Calculated properties

O vacancy near the amorphous Al2O3/β-Ga2O3(-201) interface, layer: amorphous Al2O3, distance from interface 2: 1.0 Å, bonded atoms: 3 Al
functional: HISS
remark: one site in one model; one charge is only metastable; a lower structure may be missing; the same calculation in HSE06 missed its lab check
(+2/+1) CTL referenced to the VBM of β-Ga2O3: 6.01 eV
(+2/0) CTL referenced to the VBM of β-Ga2O3: 5.39 eV